Calculated properties

amorphous InGaZnO4 with a low mass density of 5.53 g cm⁻³, O atom (bonded to 3 In; 2.01 Å from the defect) at interstitial H (charge -1; as a hydroxyl; nearest metals Zn at 2.4 Å, Zn at 2.6 Å, In at 2.8 Å, Zn at 3.2 Å and In at 3.3 Å) by HSE06 on r2SCAN geometries (remark: such values missed their lab check; a learned potential made the glass; metals trap two of the electrons, and in HSE06 such forms are almost never as stable as charge +1) → electric quadrupole coupling constant C_Q of the O-17 nucleus 4.78 MHz